Simulation summary

r2SCAN predicts that the amorphous Tm₀.₇Si₀.₃O₁.₆₅/GaN interface (remark: a learned potential made the glass) has an insulator density of 6.97 g cm⁻³ and a high-frequency dielectric constant of the insulator of 3.22.